Calculated properties

At the HSE06 level, Sn2Pb6Se5TeS2 (No. 6) (remark: doubtful: it includes the strain energy of another functional's geometry) shows an alloy formation enthalpy from the Pm parent compounds Sn2Pb6Se5Te3 and Sn2Pb6Se5S3 of 6.917 meV/atom.